With r2SCAN meta-GGA, we obtain for copper vanadium oxide (Cu<sub>3</sub>V<sub>4</sub>O<sub>12</sub>) [Im-3] a formation enthalpy of -2.0 eV atom⁻¹.